First-principles data

With DFT-PBEsol, we obtain for Al5P2As3 (I-4m2) (at 6 GPa) (remark: without LO-TO splitting) a highest-frequency Γ mode without LO–TO splitting of 470 1/cm.
With DFT-PBEsol, we obtain for ScIn3AlN5 (scandium indium aluminum nitride) (R3m, rhombohedral) (ε_[1-100] = +1%, uniaxial) (remark: without LO-TO splitting) a highest-frequency Γ mode without LO–TO splitting of 721 1/cm.
Calculations on HgBe3S3Se (R3m) (+2% uniaxial strain along [11-20], other dimensions held) with DFT (r2SCAN) (remark: without LO-TO splitting) yield a highest-frequency Γ mode without LO–TO splitting of 639 1/cm.
Calculations on CaAgBi (P63mc) with DFT (r2SCAN) (remark: without LO-TO splitting) yield a highest-frequency Γ mode without LO–TO splitting of 203 1/cm.
Calculations on InRhTe2 (indium rhodium telluride) (R-3m, rhombohedral) with DFT (r2SCAN) (remark: without LO-TO splitting) yield a highest-frequency Γ mode without LO–TO splitting of 183 1/cm.
Calculations on ZnTl2 (I4/mcm) with vdW-DF-cx (remark: without LO-TO splitting) yield a highest-frequency Γ mode without LO–TO splitting of 200 1/cm.
With AM05, we obtain for Cd3STe2 (Imm2, orthorhombic) (under biaxial strain of -1% in the (001) plane) (remark: without LO-TO splitting) a highest-frequency Γ mode without LO–TO splitting of 278 1/cm.
With DFT-PBEsol, we obtain for In2AlSb3 (indium aluminum antimonide) (P3m1, trigonal) (remark: without LO-TO splitting) a highest-frequency Γ mode without LO–TO splitting of 306 1/cm.
With hybrid DFT (HSE06), we obtain for Zr2VAl3 intermetallic (R-3m, rhombohedral) (ε_[0001] = +2.4%, uniaxial) (remark: without LO-TO splitting) a highest-frequency Γ mode without LO–TO splitting of 456 1/cm.
With PBEsol+D3(BJ)-ATM, we obtain for CsAgMgTe2 (cesium silver magnesium telluride) (I-4m2, tetragonal) (ε_[100] = +3%, uniaxial) (remark: without LO-TO splitting) a highest-frequency Γ mode without LO–TO splitting of 258 1/cm.
Calculations on Mg2C (magnesium carbide) (Fm-3m, cubic) (biaxially strained by +3% in the (001) plane, cell otherwise fixed) with vdW-DF3-opt1 (remark: without LO-TO splitting) yield a highest-frequency Γ mode without LO–TO splitting of 380 1/cm.
With GFN1-xTB (tight binding), we obtain for Sn7Ge4Si (P3m1, trigonal) (remark: without LO-TO splitting) a highest-frequency Γ mode without LO–TO splitting of 266 1/cm.